S<sub>5</sub>SeSn<sub>2</sub>V (space group Cm); HSE06+D3(BJ) (remark: doubtful: it includes the strain energy of another functional's geometry); formation energy -0.63 eV per atom
CrAsTe (space group P213); DFT (PBEsol); bulk modulus 88 GPa
angelellite (As<sub>2</sub>Fe<sub>4</sub>O<sub>11</sub>); optB88-vdW (remark: not the ground state); calculated gap between filled and empty levels 0.000 eV
GeHf<sub>2</sub>Sb (space group R3m), Bi on the Sb site (BiSb), 1-in-13 replacement; TM (remark: doubtful: it includes the strain energy of another functional's geometry); substitution energy 0.77 eV
Nb-Ru compound Nb<sub>2</sub>Ru (space group P-3m1), (10-10)-oriented surface, film thickness 3.9 Å; r2SCAN meta-GGA; mean distance to the nearest neighbour 2.449 Å; distance between the film's outermost nuclei 2.553 Å; shortest distance between two atoms 2.302 Å
AsIn<sub>6</sub>N<sub>5</sub> (space group P3m1), neutral In-site vacancy (VIn) (site 2 of 6), 36 atoms per supercell, pure elements as reference; MS0 (remark: doubtful: it includes the strain energy of another functional's geometry); formation energy -0.50 eV
BaPdAlSi2 (space group I-4m2), Rb substituting for Ba, 1 in 5; DFT (PBEsol); substitution energy 2.22 eV
ordered PuSb<sub>0.75</sub>P<sub>0.25</sub> (space group Pm-3m); r2SCAN meta-GGA; volume 29.4 Å³ per atom
Sr-Mg-Rh compound SrMg<sub>2</sub>Rh (space group Cmcm); r2SCAN meta-GGA; density of states within about 0.2 eV of the Fermi level 0.472 states/eV per atom
K2CaSn2S4 (space group C2/m), (010) surface, 6.0 Å film; vdW-DF; ionization energy 4.05 eV
TaMn<sub>2</sub>Si (tantalum manganese silicide) (space group Fm-3m), (1 1 0)-oriented surface, film thickness 8.2 Å; optB86b-vdW; work function 4.72 eV
SrNi<sub>2</sub>V<sub>2</sub>O<sub>8</sub> (strontium nickel vanadium oxide) (space group R-3); HISS; calculated widest gap near the Fermi level 4.839 eV; calculated gap between filled and empty levels 4.839 eV; largest spin moment on one atom 1.749 μB
Nb-Rh compound NbRh (space group Pmma), (1 1 0)-oriented surface, film thickness 5.1 Å; r2SCAN+rVV10; work function 4.15 eV
HfPt<sub>2</sub>S<sub>3</sub>Se<sub>3</sub> (space group P3m1), neutral S-site vacancy (VS) (site 1 of 3), 36 atoms per supercell, pure elements as reference; r2SCAN+D3(BJ)-ATM+SOC; formation energy 2.47 eV
Y-Pt-In compound YPt<sub>2</sub>In (space group P2<sub>1</sub>/m), (0 1 0)-oriented surface, film thickness 8.7 Å; WC (remark: doubtful: it includes the strain energy of another functional's geometry); surface energy 1.58 J/m²
CaLaPd5P2 (space group P4/mmm); vdW-DF2; density of states within about 0.4 eV of the Fermi level 0.267 states/eV per atom
Mg3La3AuIn2 (space group P-62m); HSE06 hybrid DFT; calculated band gap 0.00 eV
Ti-Mo-W-Rh compound Ti<sub>3</sub>MoWRh (space group I4/mmm); WC; calculated band gap 0.00 eV
Y4CuAg3Se8 (space group P3m1); DFT (PBEsol); electron effective mass 0.60 electron masses
La-Y-Ag compound LaY<sub>3</sub>Ag<sub>2</sub> (space group P4/mmm); MACE-MPA-0 (machine-learned potential); shear modulus (Hill average) 24.09 GPa; Young's modulus (Hill average) 60.98 GPa; elastic constant C11 78.19 GPa; elastic constant C12 32.05 GPa; elastic constant C13 30.47 GPa; elastic constant C33 54.28 GPa
Tl2MnCl2Br4 (space group I4/mmm), (101) surface, 5.7 Å film; r2SCAN meta-GGA; magnetic moment 0.33 μB per atom
TiNb2CN2 (space group I4/mmm); r2SCAN+SOC; density of states within about 0.2 eV of the Fermi level 0.333 states/eV per atom
Rh2NiGe (space group Fm-3m), (110) surface, 8.3 Å film; SOGGA; density of states within about 0.2 eV of the Fermi level 1.189 states/eV per atom; spin polarisation near the Fermi level -45.74 %; largest spin moment on one atom 0.685 μB
PtS<sub>2</sub>Se<sub>2</sub>Sn (space group C2/m); PET-OMat-S+D3(BJ) (machine-learned potential) (remark: doubtful: it relaxed to a cell whose proportions differ from the given one's by over 8%; without LO-TO splitting); highest zone-center phonon 328 cm⁻¹